DFT results

4H-SiC in P63mc, Mg on Si's site next to S on C's site, 4H polytype, charge +1, spin 1/2, on the quasi-cubic site of C and the quasi-cubic site of Si, about C1 symmetry, nucleus: Si with 4 C at 1.85 to 1.89 Å, 1.85 Å from the atom with the most spin
functional: PBEsol on HSE06 geometries
remark: the isotropic part lacks core polarization
²⁹Si isotropic hf coupling (Axx + Ayy + Azz)/3: 16.5 MHz
A_dip(²⁹Si) (A∥ = A_iso + 2A_dip): -1.42 MHz

c-silicon, sulfur on a lattice site paired with a fluorine interstitial defect, charge 0, spin 1/2, about Cs symmetry, nucleus: Si with 4 Si at 2.36 to 2.37 Å, 8.06 Å from the atom with the most spin
functional: DD-PBE0 on HSE06 geometries
remark: probably depends on the cell's size; sensitive to the k-mesh; the isotropic part lacks core polarization
²⁹Si isotropic hf coupling (Axx + Ayy + Azz)/3: -19.3 MHz
A_dip(²⁹Si) (A∥ = A_iso + 2A_dip): -0.28 MHz